Calculated properties

GGA-PBEsol run on Sr4P2BrI (R-3m) finished: ε_s = 12.1
LDA run on P2Te2O7 (C2/m, No. 12) finished: mean atomic volume = 13.8 A^3/atom
BEEF-vdW run on chalcopyrite AgFeSe2 finished: mean atomic volume = 24.9 A^3/atom
MACE-MPA-0 (machine-learned potential) run on Ti3Pd2Zn (P4mm, No. 99) (remark: doubtful: it relaxed to a cell whose proportions differ from the given one's by over 8%) finished: heat of formation = -0.44 eV atom⁻¹
vdW-DF3-opt1 run on CsRbTeF6 (P3) (remark: doubtful: it relaxed to a cell whose proportions differ from the given one's by over 8%) finished: heat of formation = -2.55 eV atom⁻¹
HSE run on MgZn5O6 (P3m1, No. 156) finished: calculated energy band gap = 2.75 eV
r²SCAN run on In7As2Sb5 (R3m, No. 160), -1.5% uniaxial strain along [11-20] (remark: without LO-TO splitting) finished: highest optical phonon frequency at Γ = 209 cm^-1
PET-OMat-S (machine-learned potential) run on Ga2SnTe (I-42d) finished: lowest zone-center optical phonon frequency (negative if imaginary) = 42.09 cm^-1
r2SCAN+rVV10 run on BeSe (P-3m1, No. 164) finished: mean atomic volume = 18.5 A^3/atom
HSE run on CaCuP (P6_3/mmc, No. 194) finished: mean atomic volume = 18.6 A^3/atom
HSE run on Li4CuSi (P4/mmm, No. 123) finished: heat of formation = 0.16 eV atom⁻¹
LDA run on ScCoFeGe2 (I-4m2, No. 119), -1.5% biaxial strain in the (001) plane finished: lowest zone-center optical phonon frequency (negative if imaginary) = 145.7 cm^-1
r²SCAN run on WCo2 (Cmcm, No. 63) finished: heat of formation = 0.21 eV atom⁻¹
HSE run on Hf3Zr2TiSn2 (Fmmm, No. 69) finished: electronic DOS in a window of about ±0.4 eV centered on the Fermi energy = 0.793 states/eV per atom, largest normal-mode wavenumber at the simulation cell's Brillouin-zone center = 193.4 cm^-1, alloy formation enthalpy from the I4/mmm parent compounds Zr5TiSn2 and Hf5TiSn2 = 0.084 meV/atom
optB88-vdW run on Cu3Au-type PdCu3 finished: electronic DOS in a window of about ±0.2 eV centered on the Fermi energy = 0.374 states/eV per atom, average Fermi velocity = 7.093 10⁵ m/s
GGA-PBEsol run on Sc3GaAlN5 (I4mm) finished: heat of formation = -1.44 eV atom⁻¹